DFT results

scalar-relativistic PBE0 run on isolated neutral Ne–Hg diatomic system, lowest electronic state found, relative to the separated-atom limit (remark: not checked against measurements) finished: E_int at R = 0.6 Å = 681.8 eV, E_int at R = 0.7 Å = 401.3 eV, E_int at R = 0.8 Å = 246.4 eV, E_int at R = 0.9 Å = 156.1 eV, E_int at R = 1 Å = 101.4 eV, E_int at R = 1.1 Å = 66.60 eV
rev-vdW-DF2 run on CH₂OH_ads on molybdenum (321) finished: closest C(ads)–Mo(surf) contact = 2.35 Å, closest O(ads)–Mo(surf) contact = 2.18 Å, longest C-H bond length in the adsorbate = 1.11 Å, C-O bond length of the adsorbed species = 1.48 Å, O-H bond length of the adsorbed species = 0.99 Å
r2SCAN run on WN (space group Pm-3m), interstitial Li (remark: not checked against measurements) finished: solution energy of Li relative to bulk Li = -1.85 eV
ωB97X-D3(BJ) run on reactant complex of the gas-phase oxidative addition MoCp(CO)(NO) + SiH2Cl2 → Mo(SiH2Cl)CpCl(CO)(NO), total electron spin 0 finished: Mo–H bond length (additional bond between the reactants) = 1.73 Å, Mayer bond order for the additional inter-reactant Mo-H bond = 0.62, sum of Hirshfeld atomic charges Σq over the fragment from reactant 1 = 0.24 e